formula, space group, case, method, remark, result
H diffusion along the fcc-Cu (001) Σ5 twist grain boundary, -, -, GGA-PBEsol, the same calculation in r2SCAN missed its lab check, "diffusion activation energy along [310], including any defect formation 0.28 eV; diffusion activation energy along [-130], including any defect formation 0.28 eV; activation energy difference relative to bulk diffusion, along the easiest direction -0.13 eV; Qgb,min − Q_bulk + E_seg -0.26 eV"
rhodium, Fm-3m, "cleavage through a sheet of Fe on Rh sites in the (111) plane, 1 Fe per 4 primitive in-plane unit cells (planar density 4.0 × 10¹⁴ cm⁻²), electrically neutral cell, fracture plane between layers initially 2.19 Å apart", r2SCAN+rVV10 on r2SCAN geometries, not checked against measurements; r2SCAN probably overstates the clean faces' magnetism, "change in the work of rigid separation from the pure host value, per iron atom -0.01 eV; peak cohesive stress in unrelaxed cleavage, approximated by the stress at r2SCAN's peak-stress opening 36.3 GPa; relative change in cohesive strength vs. the pure crystal (estimated at the r2SCAN peak-stress separation) -2.1 %"
Al3YN4, Cm, "Bi-for-Al substitution, ordered compound, not a random alloy, Wyckoff site 2a, 4 × N at d_avg = 1.96 Å", r2SCAN with HSE06 band edges, "spin-orbit coupling matters here, and is left out; the host's gap may be too narrow", trap level Et − Ev (1+/2+) 0.84 eV; trap depth Ec − Et (1+/2+) 2.87 eV; trap level Et − Ev (0/1+) 1.49 eV; trap depth Ec − Et (0/1+) 2.22 eV
interstitial Cu near the interface of SiO2 on Si3N4, -, "0.5 Å into the amorphous SiO2 from interface 2, bonded to 2 N + 2 O at charge +2, bonded to 1 N + 1 O + 2 Si at charge -1", TASK, one site in one model; not converged with the cell's size; its depth differs with its charge; the same calculation in HSE06 missed its lab check, "ε(+1/-1) − E_VBM, a-Si₃N₄ 2.63 eV"
third transition state in the aqueous cleavage of the Ge-Ge bond of GeH(GeH3)(OH)-GeH3 (a cluster model of germanium) by HF with H3O⁺, -, "3 further explicit waters, etchant at 1 mol/L, its parts already together, associative path; at this point: H transfer", B3LYP-D4/C-PCM, -, Ge–Ge distance to the leaving group 4.164 Å; magnitude of the imaginary vibrational frequency 177 cm-1
the reaction NH3* → NH2* + H* on Ru(10-15) precovered with 2.2 tmm per nm², -, "1.35 nm² cell, tmm: trimethylenemethane", RPBE//rev-vdW-DF2, "the layer rearranges into a lower form than its reference; the layer has a lower arrangement that the search missed; counts from the reactant's rearranged layer; the top may be too high, as its layer is in a higher form than the reactant's; the search may have missed a lower arrangement of the layer", forward activation barrier from the adsorbed reactant 0.63 eV
substitutional Ca on the Mo site in freestanding 2H-MoS₂ monolayer, -, -, HSE, "a lower bound, as the guest's own compounds aren't counted; not checked against measurements", "defect formation energy in the neutral charge state, Mo-rich limit, bulk fcc Ca as the Ca reservoir 3.78 eV; defect formation energy in the neutral charge state, S-rich limit, bulk fcc Ca as the Ca reservoir 0.85 eV"
a shorted capacitor of polar (Pca21) Hf0.5Zr0.5O2 (001) between W(110) electrodes, -, "8 cation planes thick, ordered alloy, bcc W strained to fit the film, abrupt single-domain model, polarization counted from cubic fluorite, with 1/2 O removed and 1/2 F added for each outermost cation at its top interface, polarized toward the top interface", LDA on r2SCAN+rVV10 geometries, not checked against measurements, Φn(top interface) − Φn(stoichiometric top interface) -0.13 eV
"ZrO₂, polar orthorhombic phase (Pca21)", -, "(011) film, +2% biaxial strain, homogeneous switching with exchange of the polar and spacer layers", LDA, the same calculation in r2SCAN+rVV10 missed its lab check; real films switch at far lower fields, "theoretical intrinsic coercivity from the steepest slope of the polarization-reversal path, forward 10.7 MV/cm; intrinsic Ec from the steepest slope of the path (backward) 10.6 MV/cm"
CH adsorbate on a Sc/Si-terminated ScSi(010) slab (bulk axes c < a < b), -, -, rev-vdW-DF2, -, Bader charge on the adsorbate (net) -1.71 e; ΔΦ upon adsorption (1 adsorbate per 1.16 nm²) 0.14 eV; wavenumber of the stiffest harmonic adsorbate mode 2886 cm-1
monoclinic gallium oxide, -, "Pᵢ, defects of charge +5, no scattering by free electrons or holes, mean over crystal directions", r2SCAN + T-matrix and Boltzmann transport, "this method missed its lab check on dopants that give free carriers; the defect's scattering is probably a little low; rough, as a distortion around the defect is nearly unstable", "threshold defect concentration (10% decrease in lattice thermal conductivity κ_lat, 300 K) 4.2e+18 cm^-3; threshold defect concentration (50% decrease in lattice thermal conductivity κ_lat, 300 K) 7.6e+19 cm^-3"
intermediate complex on the reactant side of the transition state for the gas-phase insertion AlH(CH₃)₂ + GeH₂ → AlH(GeH₂CH₃)(CH₃), -, calculated as a singlet, ωB97X-D3(BJ), -, entropy change from the isolated reactants at 298 K and 1 bar -164.3 J/(mol K); additional inter-reactant Al–H bond distance 1.78 Å; MBO(Al–H) for the additional bond between reactants 1 and 2 0.40; additional inter-reactant H–Ge bond distance 1.72 Å; MBO(H–Ge) for the additional bond between reactants 1 and 2 0.55; total Hirshfeld charge of the reactant 1 fragment 0.05 e